Simulation summary

Calculations on Ta at the Σ17 (530)[001] symmetric tilt grain boundary in bcc Mo (one solute atom per 0.87 nm²) with r²SCAN (remark: only its sign was checked against measurements) yield a ΔW_sep per solute atom (Rice-Wang), solute at the most stable site of either fracture surface, negative for embrittlement of 0.09 eV and a work of separation with solute minus that without, per area (solute at the most stable site of either fracture surface) of 0.02 J m⁻². With RPBE, we obtain for platinum at the Σ3 (111)[11̄0] symmetric tilt grain boundary in fcc copper (one segregated atom for every 0.66 nm² of boundary) (remark: only its sign in r2SCAN was checked against measurements) a ΔW_sep per solute atom (Rice-Wang), solute at the most stable site of either fracture surface, negative for embrittlement of -0.11 eV.